DFT results

| formula | space group | functional | remark | energy of mixing from K3TiCl6 and Rb3TiCl6 in the R-3 structure [meV/atom] |
|---|---|---|---|---|
| potassium rubidium titanium chloride (KRb₂TiCl₆) | R-3, rhombohedral | r2SCAN+D3(BJ)-ATM | doubtful: it includes the strain energy of another functional's geometry | -15.45 |